Within r2SCAN, an In atom (neighbours O at 2.10, 2.10, 2.12, 2.19 and 2.23 Å; nearest metal Zn at 2.98 Å; 3.66 Å from the defect) at an O vacancy holding one H (charge 0; as H on metal; the missing O was bonded to 1 In, 1 Ga and 1 Zn; nearest metals Zn at 1.9 Å, In at 2.3 Å, Ga at 3.2 Å, In at 3.7 Å and In at 3.8 Å) in InGaZnO$_{4}$ (amorphous, low density, 5.24 g/cm³) (remark: not checked against measurements; a learned potential made the glass; it may ionize in a larger cell; this method's Ga and In couplings were 30 to 70% too small in two measured radicals; the isotropic part lacks core polarization; this form is never the stable one in HSE06) is found to have an isotropic ¹¹⁵In hyperfine coupling of 474 MHz, a principal ¹¹⁵In hyperfine value (smallest in size) of 471 MHz, a principal ¹¹⁵In hyperfine value (middle in size) of 471 MHz and a principal ¹¹⁵In hyperfine value (largest in size) of 481 MHz.